Computed values

Q: What does LAK + defect scattering theory give for a N–vacancy defect pair (N(i)–Va(Al)) in Al4Ca (#139) (vacancy on the 4e Al site, in a hole beside the vacant site) (remark: not checked against measurements; less reliable, as a host atom has left its site)?
A: The Δρ0,avg/c in the dilute limit is 46.9 μΩ cm per at.%.

Task: estimate the RPBE + defect scattering theory result for an additional atom of silicon in nickel disilicide (#225) (having taken the site of one Ni, which it pushed off) (remark: not checked against measurements; the real crystal may never be dilute in its defects; less reliable, as a host atom has left its site; another form may be the real one).
Answer: residual resistivity increase per at.% of defects, dilute limit 22.6 μΩ cm per at.%

Q: What does LAK + defect scattering theory give for an O–vacancy defect pair (O(i)–Va(Sc)) in Al2Sc (#227) (remark: not checked against measurements)?
A: The residual resistivity increase per at.% of defects, dilute limit is 44.5 μΩ cm per at.%.

Q: What does PBEsol + defect scattering theory give for interstitial H next to a vacancy of Ag in Ag (Fm-3m)?
A: The residual resistivity increase per at.% of defects, dilute limit is 3.59 μΩ cm per at.%.

Q: What does PBEsol + defect scattering theory give for P on Si's site near Si on Ti's site in titanium disilicide (#70) (with a the shortest axis and c the longest) (remark: not checked against measurements; another form has nearly the same energy)?
A: The Δρ0,avg/c in the dilute limit is 26.1 μΩ cm per at.%.

Q: What does PBEsol + defect scattering theory give for O at a vacancy of Al near Al on Zr's site in Zr4Al3 (#191) (replacing one 2d Zr atom) (remark: not checked against measurements)?
A: The Δρ0,avg/c in the dilute limit is 58.1 μΩ cm per at.%.

Q: What does LAK + defect scattering theory give for a N–vacancy defect pair (N(i)–Va(Al)) in Cu2Al3 (#164) (vacancy on the 2d Al site, in a hole beside the vacant site) (remark: not checked against measurements; only metastable, as the same atoms are lower as a pair)?
A: The Δρ0,avg/c in the dilute limit is 37.9 μΩ cm per at.%.

Q: What does RPBE + defect scattering theory give for interstitial O next to a vacancy of Al in Al2Lu (Fd-3m) (remark: not checked against measurements)?
A: The residual resistivity increase per at.% of defects, dilute limit is 34.7 μΩ cm per at.%.

Task: estimate the LAK + defect scattering theory result for a N–vacancy defect pair (N(i)–Va(Sc)) in scandium monosilicide (#63) (remark: not checked against measurements; probably only metastable against splitting into two defects; another form has nearly the same energy).
Answer: Δρ0,avg/c in the dilute limit 60.6 μΩ cm per at.%

Q: What does RPBE + defect scattering theory give for a C–vacancy defect pair (C(i)–Va(Ti)) in pentatitanium trisilicide (#193) (vacancy on the 4d Ti site) (remark: not checked against measurements; only the initial slope, as a whole at.% may add far less; only metastable, as the same atoms are lower as a pair)?
A: The Δρ0,avg/c in the dilute limit is 122 μΩ cm per at.%.

Q: What does RPBE + defect scattering theory give for a C–vacancy defect pair (C(i)–Va(Rh)) in rhodium monosilicide (#198) (in a hole beside the vacant site) (remark: not checked against measurements; only the initial slope, as a whole at.% may add far less)?
A: The residual resistivity increase per at.% of defects, dilute limit is 561 μΩ cm per at.%.

Q: What does PBEsol + defect scattering theory give for interstitial N next to a vacancy of Hf in Hf2Si (I4/mcm) (remark: not checked against measurements)?
A: The Δρ0,avg/c in the dilute limit is 72.5 μΩ cm per at.%.

Q: What does PBEsol + defect scattering theory give for a N–vacancy defect pair (N(i)–Va(Re)) in Al6Re (#63) (remark: not checked against measurements; only the initial slope, as a whole at.% may add far less; another form has nearly the same energy)?
A: The Δρ0,avg/c in the dilute limit is 146 μΩ cm per at.%.

Task: estimate the LAK + defect scattering theory result for interstitial O in Ni2Al3 (P-3m1) (having pushed one Ni off its site) (remark: not checked against measurements; less reliable, as a host atom has left its site).
Answer: Δρ0,avg/c in the dilute limit 30.2 μΩ cm per at.%

Q: What does PBEsol + defect scattering theory give for a B–vacancy defect pair (B(i)–Va(Ti)) in titanium monosilicide (#62) (remark: not checked against measurements; only the initial slope, as a whole at.% may add far less; only metastable, as the same atoms are lower as a pair)?
A: The Δρ0,avg/c in the dilute limit is 56.3 μΩ cm per at.%.

Q: What does RPBE + defect scattering theory give for an O–vacancy defect pair (O(i)–Va(Zr)) in zirconium disilicide (#63) (remark: not checked against measurements; another form has nearly the same energy)?
A: The Δρ0,avg/c in the dilute limit is 71.9 μΩ cm per at.%.